Simulation summary

Within HSE06-D3(BJ)//r2SCAN+rVV10, the reaction O-Ti(C5Me5)(OMe)2* + H2O → O-Ti(C5Me5)(OH)(OMe)* + MeOH (co-reactant's ligand exchange; following O-H* + Ti(C5Me5)(OMe)3 → O-Ti(C5Me5)(OMe)2* + MeOH; the grafted Ti is bonded to one O of the surface) on hydroxylated α-cristobalite SiO<sub>2</sub>(101) (single silanols, 4.9 OH/nm²) (slab area 1.63 nm² per cell) (remark: r2SCAN+rVV10 missed its lab check on barriers) is found to have an E<sub>act</sub> (adsorbed reactants → TS) of 0.87 eV, a transition-state energy relative to the separated reactants of 0.15 eV, a reverse activation barrier E<sub>a</sub>,r with respect to the adsorbed products of 0.06 eV and an overall barrier for reaction and desorption, taken as the largest uphill energy difference from any earlier to any later state of 0.87 eV.